Simulation summary

Compound & Symmetry & Method & Remark & Mixing energy relative to Ru$_{3}$Mo$_{3}$Ni$_{2}$ and Ru$_{3}$Ta$_{3}$Ni$_{2}$ in the P4mm structure [meV/atom] \\
\hline
orthorhombic Ru$_{6}$TaMo$_{5}$Ni$_{4}$ & Fmm2 & N12 & doubtful: it includes the strain energy of another functional's geometry & -5.353 \\